Computed values

[r²SCAN] WScN3 (space group P21/m, monoclinic), (001)-oriented surface, 7.5 Å film: γ_surf = 1.1 J/m2
[PET-MAD-S 1.6 (machine-learned potential)] A15 Nb3Pt (space group Pm-3n), Y substituting for Pt, 1 in 8: substitution energy E_sub = 3.5 eV
[r²SCAN] MgSc4Cu5 (space group P4/mmm), neutral Mg vacancy, 40-atom cell, from the pure elements (remark: doubtful): formation energy = 2.0 eV
[AM05] Ca3BPO3 (space group P63/mmc, hexagonal), germanium atom occupying a boron lattice site (Ge_B), 1 in 6 (remark: doubtful: it includes the strain energy of another functional's geometry): substitution energy E_sub = 4.5 eV
[r²SCAN] Ga5In2P3Sb4 (space group P1, triclinic), silicon atom occupying a gallium lattice site (Si_Ga) (site 3 of 5), 1 in 15 (remark: doubtful): substitution energy E_sub = 1.4 eV
[r2SCAN+rVV10] Sn2ReMoS8 (space group P-6m2, hexagonal), tungsten atom occupying a molybdenum lattice site (W_Mo), 1 in 4 (remark: doubtful: the cells may differ in a second way, such as a distortion that only some of them made, so their differences needn't come from the stated change): electronic density of states near the Fermi level (within about 0.4 eV) = 0.190 states/eV per atom
[GGA-PBEsol] Ir5VNb4 (space group P4/mmm, tetragonal), (110)-oriented surface, 6.0 Å film: γ_surf = 3.1 J/m2
[GGA-PBEsol] ZrSiC2 (space group P3m1, trigonal): lattice constant a = 3.305 Å, cell parameter along the c axis = 22.27 Å
[optB88-vdW] Sn2Pb8S5Se5 (space group P-1, triclinic): calculated HOMO-LUMO gap = 0.090 eV
[r²SCAN] MgTiIrGa (space group F-43m), (110) surface, 15.3 Å film: E_vac − EF = 4.0 eV
[PET-OMat-S (machine-learned potential)] ZrCuScSe4 (space group Imma, orthorhombic), hafnium atom occupying a scandium lattice site (Hf_Sc), 1 in 4: substitution energy E_sub = 0.7 eV
[MVS] FeSr2O3 (space group Immm, orthorhombic), (010)-oriented surface, 7.6 Å film: net spin moment = 0.7 μB per atom
[r²SCAN] CaNi2In2 (space group C2/m), (010) surface, 6.0 Å film: calculated band-gap energy = 0.0 eV
[MEAM (force field)] Ni3Pt2 (space group I4/mmm, tetragonal), (110)-oriented surface, 7.6 Å film: γ_surf = 2.0 J/m2
[r²SCAN] Cd3Zn4MgS2Se2Te4 (space group P1, triclinic): effective mass of electrons = 0.13 m_e
[vdW-DF2] Cu4Sc3Si2 (space group P-62m, hexagonal), (10-10)-oriented surface, 21.9 Å film (remark: doubtful: it includes the strain energy of another functional's geometry): γ_surf = 1.4 J/m2
[GGA-PBEsol] antifluorite Li2O: static εr = 7; vs observed: static permittivity 6 (at 7-15 GHz, before irradiation, microwave cavity perturbation)
[r2SCAN+D3(BJ)] Ga4In2Te5Se (space group Cm, monoclinic): effective mass of electrons = 0.20 m_e
[PET-OMat-S (machine-learned potential)] Al2PdMn (space group P4/mmm, tetragonal): C44 = 93.86 GPa, Poisson's ratio from the Hill-averaged bulk and shear moduli = 0.323, longitudinal acoustic velocity (polycrystalline average) = 5.844 km/s, shear sound speed (polycrystalline) = 2.991 km/s, θD from the mean sound velocity = 415.2 K
[rev-vdW-DF2] Zr2Hf3S6Te4 (space group Cm, monoclinic) (remark: doubtful: it includes the strain energy of another functional's geometry): formation energy from the elements = -1.4 eV/atom
[GGA-PBEsol] PdTa (space group P4/nmm, tetragonal), indium atom occupying a palladium lattice site (In_Pd), 1 in 16: electronic density of states near the Fermi level (within about 0.4 eV) = 0.692 states/eV per atom
[TM] Zr4NiC3 (space group P63/mmc): electronic density of states near the Fermi level (within about 0.4 eV) = 0.326 states/eV per atom
[r²SCAN] WIn2Ba3O9 (space group P-3m1, trigonal), neutral indium-on-barium antisite (In_Ba) (site 2 of 2), 45-atom cell: average displacement of first-nearest-neighbor atoms away from the defect site = 0.005 Å, largest atomic shift in the host crystal = 0.161 Å
[optB88-vdW] In2Mg4N (space group I41/amd, tetragonal), neutral nitrogen-site vacancy (V_N), 28-atom cell: electronic density of states near the Fermi level (within about 0.4 eV) = 0.262 states/eV per atom
[HSE] Cu2SiS3 (space group Cmc21): harmonic average of the effective mass of holes over crystal directions = 0.733 m_e
[HSE] AlCu3Pt (space group R3m, rhombohedral), neutral copper-site vacancy (V_Cu) (next to 3 Al and 9 Cu), 35-atom cell, from the pure elements (remark: doubtful: it includes the strain energy of another functional's geometry): formation energy = 1.1 eV
[LDA] TaIrSi (space group Pnma), Ag substituting for Ir, 25% Ag: electronic density of states near the Fermi level (within about 0.4 eV) = 0.455 states/eV per atom
[GGA-PBEsol] Rh2IrTa3 (space group P4/mmm, tetragonal), (101)-oriented surface, 5.5 Å film: E_vac − EF = 4.3 eV
[HSEsol] Al2GaPSb2 (space group Cm, monoclinic), (010)-oriented surface, 4.2 Å film: E_vac − E_VBM = 5.7 eV
[HSE] Pt4Co5, film with its surfaces parallel to the (110) planes, about 11 Å thick ({100} on the underlying cubic axes), with Fe for the outermost Co: net spin moment = 1.5 μB per atom
[GGA-PBEsol] Ga2Al4FeY2 (space group I4/mmm, tetragonal): atomic volume = 18 A^3/atom
[r2SCAN+D3(BJ)] VMoTa2S8 (space group Pmm2, orthorhombic), neutral sulfur-site vacancy (v_S) (next to 1 Mo and 2 Ta), 24-atom cell, from the pure elements: formation energy = 3.4 eV